First-principles data

Calculations on *Al(C$_{2}$H$_{5}$)$_{3}$Cl → *Al(C$_{2}$H$_{5}$)$_{2}$Cl + *C$_{2}$H$_{5}$ on the Al-terminated (10-11) facet of Ni$_{2}$Al$_{3}$ with harmonic transition-state theory on r2SCAN+rVV10//rev-vdW-DF2 (remark: the same calculation in rev-vdW-DF2 missed its lab check on barriers) yield a decadic logarithm of the forward rate coefficient in s⁻¹ at 200 °C of 7.9, a decadic logarithm of the forward rate coefficient in s⁻¹ at 300 °C of 8.8, a decadic logarithm of the forward rate coefficient in s⁻¹ at 400 °C of 9.4 and a log10 of the reverse rate coefficient in s⁻¹ per surface site at 300 °C, for unit coverages of the reacting species of 2.0. With r2SCAN+rVV10, we obtain for the reaction O-H* + InMe3 → O-InMe2* + CH4 (first ligand exchange) on hydroxylated monoclinic ZrO2(001), with 7.5 bridging OH per nm² (1.07 nm² cell) a TS bond length of the new H-C bond of 1.39 Å, a TS bond length of the new In-O bond of 3.14 Å, a TS bond length of the scissile O-H bond of 1.24 Å, a TS bond length of the scissile In-C bond of 2.44 Å and a lower bound on the imaginary frequency of the transition state of 1077 cm-1.